First-principles data

1. D022 VAl3 (I4/mmm): revPBE+D3 lattice parameter a 3.694 angstrom, c 8.131 angstrom [observed: a = 3.78, c = 8.321 Å (D022)]